crystal, space group, method, incompressibility [GPa]
Sr4Sb2O, I4mm, DFT-PBEsol, 42
monoclinic CrTa4VB6, "P2/m, monoclinic", DFT-PBEsol, 263
tetragonal TiPtNi2Ge2, "P4mm, tetragonal", DFT-r2SCAN, 177
Co4PtCu, P-6, DFT-PBEsol, 231
tetragonal SrS3 (strontium trisulfide), "P-421m, tetragonal", DFT-HSE06, 40
tetragonal Fe2CoNi, "P4/mmm, tetragonal", SevenNet-0 (machine-learned potential), 177
orthorhombic CoPtGe8, "C222, orthorhombic", PET-OMat-S (machine-learned potential), 74
monoclinic TiPdAu6, "C2/m, monoclinic", SevenNet-0 (machine-learned potential), 144
tetragonal Rb2MgCl2Br2, "I4/mmm, tetragonal", DFT-PBEsol, 21
orthorhombic BaMn3O4, "Cmmm, orthorhombic", PET-OMat-S (machine-learned potential), 65
triclinic NaLi3PtO4, "P1, triclinic", MACE-MPA-0 (machine-learned potential), 39
PtFePdNi, P2/m, SevenNet-0 (machine-learned potential), 147